Calculated properties

Ni$_{3}$Cd$_{2}$In intermetallic (P6/mmm, #191) by r²SCAN -> r2SCAN resistivity of a square wire of width 8 nm at room temperature, including any spin-orbit correction 19.9 μΩ·cm, electron transport relaxation time τ$_{tr}$ at room temperature (Drude model, r2SCAN, incl. any SOC correction) 22.4 fs, r2SCAN Ziman electron-phonon resistivity at 77 K, SOC-corrected where applicable 2.21 μΩ·cm, r²SCAN intraband plasma frequency with spin-orbit coupling correction, if any 4.23 eV, relative increase in electron-phonon resistivity with temperature at room temperature in r²SCAN (spin-orbit correction included, if any) 0.354 % per K, electrical resistivity anisotropy ratio (max/min) 2.45